According to ωB97M-V/SMD//B3LYP-D4, Al(OH)F(H2O)-OAl(OH)2(H2O) dissolved in water (before any attack on the bond shown by the dash) has a bond order (Wiberg) of the Al–O linkage to the departing fragment of 0.42, an IAO net charge q(Al) of the central atom of 1.63 e, an IAO partial charge of the leaving oxygen atom of -0.90 e, a HOMO energy of -11.064 eV and a LUMO energy (may be a diffuse state) of 0.418 eV.